Crystal & Case & Method & Remark & ⁷¹Ga C_Q [MHz] & Quadrupolar asymmetry \\
\hline
amorphous InGaZnO4 of low density (5.24 g/cm³) & Ga atom (neighbours O at 1.84, 1.86 and 1.89 Å; H at 1.53 Å; nearest metal Zn at 2.85 Å; 1.53 Å from the defect) at an O vacancy holding one H (charge -1; as H on metal; the missing O was bonded to 2 In and 1 Ga; nearest metals In at 1.6 Å, In at 2.0 Å, In at 2.9 Å, In at 3.5 Å and Ga at 3.5 Å) & r2SCAN & such values missed their lab check; a learned potential made the glass; metals trap two of the electrons, and in HSE06 such forms are almost never as stable as charge +1 & -27.0 & 0.09 \\